DFT results

Within r²SCAN, the (010) surface of HgZn4S3Se2 in Imm2 (t_film = 7.9 Å) is found to have a surface energy of 0.4 J/m².
Within PET-MAD-S 1.6+D3(BJ) (machine-learned potential), a two-dimensional structure of beta-TeI (layer count 2) is found to have a cleavage energy of 0.2 J/m².
The (10-10) surface of FePt2 in P-62m (t_film = 6.4 Å) was studied in HSE06, where its calculated band gap equals 0.0 eV.
Within GGA-PBEsol, a S_{As} center in CsKAs2P in Fmmm (1-in-12 replacement) (remark: doubtful: the moment doesn't fit the electron count, so bands are partly filled on this k-mesh) is found to have a net spin moment of the cell of 0.778 μB and a largest spin moment on one atom of 0.078 μB.
A Fe_{Mn} center in a sheet of Mn2CoO6 (16.7% Fe doping) was studied in GGA-PBEsol (remark: not the ground state), where its largest spin moment on one atom equals 2.501 μB.
Within GGA-PBEsol, SrPb2TeSe2 in Imm2 is found to have a mean distance from Se to its 6 nearest neighbours of 3.102 Å.
Within HSE06, a V_{P}^× center (6-fold site) in La2Pd4P3 in C2 (relative to the pure elements, supercell of 36 atoms) (remark: doubtful: it includes the strain energy of another functional's geometry) is found to have a formation energy of 3.0 eV.
The (100) surface of BaEr2NiO5 in Immm (t_film = 3.7 Å) was studied in r²SCAN, where its surface energy equals 1.1 J/m².
Within HISS+SOC, Hg2SeTe in P-4m2 (remark: doubtful: the gap is so narrow that the bands may be crossed or inverted) is found to have a calculated band gap of 0.1 eV.
The (010) surface of ScInN2 in Pmma (t_film = 8.1 Å) was studied in SCAN+rVV10, where its ionization energy equals 3.9 eV.
Within r2SCAN+SOC, the (100) surface of Mg3ZnGa4 in Immm (4.5 Å film) is found to have a work function of 3.4 eV.
Within GGA-PBEsol, the (010) surface of CrPtNi3 in C2/m (t_film = 5.4 Å) is found to have a work function of 5.0 eV.